gas-phase ion-pair formation e⁻ + BMeCl2 → BCl2⁺ + CH3⁻ + e⁻; B2GP-PLYP-D3(BJ)//ωB97X-D3(BJ) (remark: not checked against measurements); E$_{th}$ (thermochemical, 0 K) 11.79 eV
stack of MoS2, MoS2 and WS2 (bottom to top) in AbA BaB CbC stacking, stacking listed bottom to top, anions in uppercase, layers strained to a common in-plane lattice constant; DFT-LDA (remark: not checked against measurements); interlayer distance between the facing atomic planes of layers 1 and 2 from the bottom 2.923 Å; interlayer distance between the facing atomic planes of layers 2 and 3 from the bottom 2.913 Å
amorphous In-Ga-Zn oxide (In:Ga:Zn = 4:2:3), In atom (neighbours O at 2.10, 2.18, 2.20, 2.24 and 2.27 Å; H at 1.87 Å; nearest metal In at 2.98 Å; 1.87 Å from the defect) at an O vacancy holding two H (charge 0; as two H on metals; the missing O was bonded to 3 In; nearest metals In at 1.9 Å, In at 2.2 Å, In at 2.3 Å, Zn at 2.9 Å and Zn at 3.2 Å); HSE06 ΔSCF on r2SCAN geometries (remark: not checked against measurements; a learned potential made the glass); In 3d core-level binding energy shift relative to the In average in the defect-free film -0.30 eV
single gas-phase pair of neutral N and Co atoms, lowest electronic state found, relative to the separated-atom limit; scalar-relativistic MP2 (remark: not checked against measurements); interatomic potential at 0.4 Å 764.7 eV; interatomic potential at 0.5 Å 386.3 eV; interatomic potential at 0.6 Å 193.2 eV; interatomic potential at 0.7 Å 100.1 eV; interatomic potential at 0.8 Å 53.47 eV; interatomic potential at 0.9 Å 28.47 eV
one added water molecule (whole or as two hydroxyls) in amorphous In-Ga-Zn oxide (In:Ga:Zn = 2:3:1), at a site beside a void where it rests at charge 0 as two hydroxyls, with O bonded to Ga at 1.85 Å, Ga at 2.09 Å, and O bonded to Ga at 1.91 Å, Zn at 2.09 Å, Fermi level at the conduction band minimum, against water vapour; HISS (remark: a learned potential made the glass; not checked against measurements, and a related check on crystals missed; without dispersion; one site in one model); charged-state formation energy (q = 0) -0.69 eV
HCOOH adsorbed on Si-CH$_{3}$-terminated a-SiO$_{2}$ (4.1 Si-CH$_{3}$ nm⁻²), adsorbed as the whole molecule, 0.69 per square nanometre; ωB97M-V//r2SCAN+rVV10 (remark: not checked against measurements; one small patch, and a learned potential made the glass; at best metastable, as a reacted form is lower in r2SCAN+rVV10); E$_{ads}$ (negative for stable adsorption) -0.56 eV
interstitial Cu in amorphous GeSe, total cell charge 0, mean over cells of the lowest-energy site; DD-PBE0 on r2SCAN geometries (remark: not checked against measurements; a learned potential made the glass; charge or spin leaves the guest in some cells); insertion energy relative to an isolated Cu atom -3.11 eV
amorphous oxide of In and Zn in the atomic ratio 1:3, O atom (bonded to 2 In and 2 Zn; 3.36 Å from the defect) at an O vacancy (charge +2; the missing O was bonded to 2 In and 2 Zn; nearest metals In at 1.6 Å, Zn at 2.8 Å, In at 2.8 Å, Zn at 3.2 Å and Zn at 3.2 Å); HSE06 on r2SCAN geometries (remark: such values missed their lab check; a learned potential made the glass; includes a lasting rearrangement of the glass); ¹⁷O quadrupole coupling C_Q (eQV_zz/h) -2.52 MHz
zinc-blende GaAs in F-43m, Ga on As's site, charge +1, spin 3/2, about Td symmetry, nucleus: Ga with 4 Ga at 2.56 to 2.59 Å, part of the defect and with the most spin; r2SCAN on HSE06 geometries (remark: the ground state is unsure; the isotropic part lacks core polarization; in a test radical the isotropic part was over 25% off the all-electron value); A$_{iso}$(⁶⁹Ga) -154 MHz; axial hyperfine coupling constant b of ⁶⁹Ga (with A∥ = a + 2b) 0.00 MHz
Mo in Im-3m, in biaxial tension in (110), equal strains in the plane, free along its normal; GGA-PBEsol (remark: not checked against measurements); theoretical strength σ$_{th}$ under biaxial loading (first maximum of true stress vs. strain) 23.8 GPa; biaxial engineering strain at peak stress 10 %
bare Si(100), with buckled dimers (p(2×2)), Ta atom (bonded to 5 N) of intact adsorbed Ta(NMe2)5, coverage 0.85 per nm²; r2SCAN+rVV10 (remark: partly dissociated, with a bond stretched by over 18%; at best metastable, as a reacted form is lower); length of the shortest tantalum–nitrogen bond 1.93 Å; maximum Ta–N bond length 2.47 Å; z coordinate relative to the highest non-hydrogen atom of the slab without adsorbate 2.8 Å
In-Ga-Zn oxide (amorphous, 4:1:1 metal atomic ratio), O atom (bonded to 4 In at 2.12 to 2.31 Å), sample 1, generated by quenching, no defect introduced; r2SCAN with semicore states (remark: such values missed their lab check; a learned potential made the glass); ¹⁷O quadrupole coupling C_Q (eQV_zz/h) 2.74 MHz
In-Ga-Zn oxide (amorphous, 1:3:2 metal atomic ratio), O atom (bonded to 2 Ga and 2 Zn; 3.30 Å from the defect) at an O vacancy holding two H (charge 0; as two H on metals; the missing O was bonded to 2 In and 1 Ga; nearest metals In at 1.8 Å, Ga at 1.8 Å, In at 2.3 Å, Ga at 3.1 Å and Ga at 3.2 Å); HSE06 on r2SCAN geometries (remark: such values missed their lab check; a learned potential made the glass); ¹⁷O quadrupole coupling C_Q (eQV_zz/h) -2.35 MHz
melt-quenched amorphous InGaZnO$_{4}$ (quench rate 270 K/ps), O atom (neighbours Zn at 1.96 Å (which has 4 O), Zn at 1.98 Å (5 O), In at 2.08 Å (4 O), Zn at 2.13 Å (4 O); 3.28 Å from the defect) at an O vacancy (charge +1; the missing O was bonded to 2 In and 1 Ga; nearest metals In at 1.1 Å, In at 2.4 Å, Ga at 2.9 Å, Ga at 3.3 Å and Zn at 3.7 Å); LAK on r2SCAN geometries (remark: not checked against measurements; a learned potential made the glass; the structure isn't a minimum in HSE06; this form is never the stable one in HSE06); ¹⁷O Fermi contact term -54.0 MHz; smallest-magnitude principal value of the ¹⁷O hyperfine tensor -40.9 MHz; intermediate-magnitude principal component of the oxygen-17 hyperfine interaction -41.7 MHz; oxygen-17 principal hyperfine parameter A of largest magnitude -79.5 MHz
reaction Co(SiH$_{3}$)(CO)$_{3}$(g) + e⁻ → Co(CO)$_{3}$⁺(g) + SiH$_{3}$⁻(g) + e⁻; PBE0-D3(BJ)//ωB97X-D3(BJ) (remark: not checked against measurements; the double hybrid and the other functionals disagree); E$_{th}$ (thermochemical, 0 K) 7.86 eV
otherwise hydrogen-covered germanium (110) surface, reaction SiH2Cl* + H* → SiH2* + HCl(g) (elimination from an adsorbed fragment; the group's Cl leaves with the other site's H) at two bonded surface atoms (Ge-SiH2Cl and Ge-H), in-plane supercell area 1.36 nm²; transition-state theory on r2SCAN+rVV10 (remark: not checked against measurements; the products lie above the transition state); log10 of the rate constant in s⁻¹ at 300 °C -6.5; log10 of the rate constant in s⁻¹ at 400 °C -3.6; log10 of the rate constant in s⁻¹ at 500 °C -1.5
wurtzite-phase AlN, (0001)-oriented film at -3% biaxial strain, lowest unconstrained polarization-switching path found for 48 formula units; r²SCAN (remark: not checked against measurements); energy barrier for polarization reversal 105.8 meV per formula unit
an extra La atom in amorphous Si2N2O, charge +2, Fermi level at mid-gap, mean over cells' lowest sites; r2SCAN+rVV10 on r2SCAN geometries (remark: not checked against measurements; a learned potential made the glass; charge or spin leaves the guest in some cells; the guest binds to a flaw of the glass in some cells; the glass settled further in some cells); insertion energy relative to bulk La -1.11 eV; insertion energy relative to an isolated La atom -5.32 eV
gas-phase reaction MoCpMe(CO)3 + H2 → MoHMe(CO)3 + CpH; r2SCAN-D4//PBE0-D3(BJ) (remark: not checked against measurements); ΔH$_{rxn}$ at 298 K 233.7 kJ/mol
thermal ALD of Al3Ta on Al-terminated Al3Ta(110) from Ta(N(CH3)2)5, then Al(N(CH3)2)3, then H2, doses: 10 Pa for 2 s then 100 Pa for 10 s then 100 Pa for 10 s, with 5 s purges; a mean-field microkinetic model on optB88-vdW//rev-vdW-DF2 (worse than guessing on published processes) (remark: this model missed its lab check; the model has no sink for the precursor's carbon, so any that stays limits growth; no growth of Al3Ta, with solid TaC favoured; that may be false, as this functional puts deposition too far uphill; not yet steady); net per-cycle Al growth at 200 °C -0.022 atoms/nm²; net per-cycle Ta growth at 200 °C 0.00 atoms/nm²
ScCoB$_{4}$ in Pbam, at the r2SCAN equilibrium geometry, lattice constants ordered c < a < b; HSE06 + Boltzmann transport with a constant mean free path (remark: the same calculation in r2SCAN missed its lab check; the mean Hall coefficient's sign depends on the scattering that is assumed); ordinary R$_{H}$ at 295 K (H ∥ a, low-field limit, negative if electron-like) -1.39 ×10⁻¹⁰ m³/C; low-field ordinary Hall constant at 295 K for a field applied along the b direction (positive if hole-like) 0.706 ×10⁻¹⁰ m³/C; low-field ordinary Hall coefficient R$_{H}$ at 295 K for B ∥ c -3.05 ×10⁻¹⁰ m³/C; ordinary ⟨R$_{H}$⟩ (295 K, B → 0, orientation average) -1.25 ×10⁻¹⁰ m³/C
dissociation of adsorbed CHCHCHCHCH into CHCHCCHCH* and H* on Al-terminated θ-CuAl$_{2}$(001); harmonic transition-state theory on rev-vdW-DF2 (remark: this method missed its lab check on barriers); log10 k$_{f}$(200 °C) in s⁻¹ 3.8; log10 k$_{f}$(300 °C) in s⁻¹ 5.5; log10 k$_{f}$(400 °C) in s⁻¹ 6.8; log10 k$_{b}$ (s⁻¹ per site, unit coverages) at 300 °C 5.3
cubic SrTiO3 in Pm-3m, interstitial Ni; DD-RSH-CAM (remark: a lower state may be missing; this method missed its lab check on levels); ZPL (h⁺ capture at q = +1) 3.15 eV; lattice reorganization energy λ (h⁺ capture, initial q = +1) 1.52 eV; mean phonon energy E$_{ph}$ for capture of a hole by the +1 charge state 66 meV; Huang–Rhys factor (lower bound) for hole capture in the +1 charge state 23.1; ΔE$_{b}$ (classical, nonradiative hole capture, q = +1) 0.43 eV; luminescence band maximum for radiative capture of a hole by the defect with charge +1 1.63 eV
interstitial C at the coincidence interface of B20 CoSi(001) with Ti(0001), one solute per 1.15 nm² of interface, lattice-matched at 6:15 surface cells with a 0° twist, mismatch strain of 3.4% and -0.5% taken up by Ti; r²SCAN (remark: this method missed its lab check; an idealized interface, with no sites tried inside the Ti; the partner has distorted; the host has moments that may be an artifact; the interface was relaxed in a higher electronic state; a lower, rearranged form isn't counted; the conductor would break within itself first); Rice-Wang strengthening energy per solute atom (positive = strengthening, negative = embrittling), solute remaining on the CoSi surface 2.75 eV; segregation-induced change in W$_{sep}$ per unit area (solute staying on the CoSi fracture surface) 0.38 J/m^2
post-reaction complex for the gas-phase silyl transfer Rh(CH$_{2}$CHCH$_{2}$)$_{3}$ + SiHCl$_{3}$ → Rh(CH$_{2}$CHCH$_{2}$)$_{2}$(SiCl$_{3}$) + CH$_{3}$CHCH$_{2}$, 2S+1 = 1; PW6B95-D3(BJ)//ωB97X-D3(BJ) (remark: not checked against measurements); enthalpy minus the summed enthalpies of the isolated reactants, all at 298 K -124.3 kJ/mol
pristine Cu(111), reaction Hf(NMe2)4 → C8H23HfN4* + H* (by C-H scission; Hf(NMe2)4 = tetrakis(dimethylamido)hafnium) at a full inhibitor layer of 1-hexyne (bound by BuCCH → C6H9* + ½ H2; 6.1 per nm²), A = 1.48 nm², P = 10 Pa; transition-state theory on r2SCAN+rVV10 (remark: not checked against measurements; a surface atom is drawn up, over an unknown barrier; from a constrained structure, not a true saddle; the final products' energy is unknown; with estimated vibrations); lg(r$_{net}$ / s⁻¹) per site, competing pathways excluded, T = 150 °C -53.3; lg(r$_{net}$ / s⁻¹) per site, competing pathways excluded, T = 250 °C -44.1; lg(r$_{net}$ / s⁻¹) per site, competing pathways excluded, T = 350 °C -37.9
O-vacancy defect near the interface between SiO$_{2}$ and Si(001), 0.0 Å into the Si from interface 1, total charge 0, reaction: Si-Si + H2O → Si-OH + H-Si; RPBE + transition-state theory with a kT/h prefactor (remark: one path at one site in one model; may include a change elsewhere in the stack; an end point may not be fully relaxed; not checked against measurements); order of magnitude, log10(k/s⁻¹), of the forward rate with zero-point vibrational energy correction at 125 °C -11.7; order of magnitude, log10(k/s⁻¹), of the forward rate with zero-point vibrational energy correction at 400 °C -1.4; decadic logarithm of the ZPVE-corrected rate constant of the reverse reaction in s⁻¹ at 125 °C -13.1; decadic logarithm of the ZPVE-corrected rate constant of the reverse reaction in s⁻¹ at 400 °C -2.3
reaction MoOCl4* + SiH3* → MoOCl3* + SiH3Cl* on Si-terminated hexagonal MoSi2(10-11); rev-vdW-DF2 (remark: this method puts whole depositions too far uphill); reaction energy with each species adsorbed separately 0.18 eV
TiCl adsorbed on Si-terminated C49-TiSi2(021) (axes a < c < b); rev-vdW-DF2; sum of net atomic Bader charges over the adsorbate 0.65 e; work function shift on adsorption at 1 adsorbate per 1.36 nm² 0.29 eV; highest-frequency harmonic mode of the adsorbate 433 cm-1
tungsten (W) in Im$\bar{3}$m, oxygen interstitial migration; r2SCAN + harmonic transition-state theory (remark: this method missed its lab check on diffusivities); log10 diffusivity (m²/s, T = 100 °C) -8.8; log10 diffusivity (m²/s, T = 400 °C) -8.0; log10 diffusivity (m²/s, T = 800 °C) -7.6; diffusion E$_{a}$ (local Arrhenius slope, 400 °C) 0.15 eV; log10 of the diffusion pre-exponential factor D$_{0}$ (m²/s) at 400 °C -6.9
reaction Ti(Cp)* + H* → Ti* + CpH* on Si-terminated TiSi(210) (axes b < c < a); harmonic transition-state theory on RPBE//rev-vdW-DF2 (remark: a lower minimum lies just before the saddle; only an estimate, as no saddle converged); log10 k$_{fwd}$ (s⁻¹ per site, unit coverages) at 200 °C -17.2; log10 k$_{fwd}$ (s⁻¹ per site, unit coverages) at 300 °C -11.8; log10 k$_{fwd}$ (s⁻¹ per site, unit coverages) at 400 °C -7.9
gas-phase reaction Mo(cyclo[CH2CHCHCHCHCHCH])(CO)2 + Si(OH)2(OSiH3)2 → MoH(cyclo[CH2CHCHCHCHCHCH])(OSi(OH)(OSiH3)2)(CO)2, second reactant: a molecular model of a geminal silanol; surface modeled: silica; ωB97X-D3(BJ); first reactant's Hirshfeld charge on molybdenum 0.37 e; reacting H-O bond distance in reactant 2 0.96 Å; Mayer bond order of the reacting H-O bond in the second reactant 0.93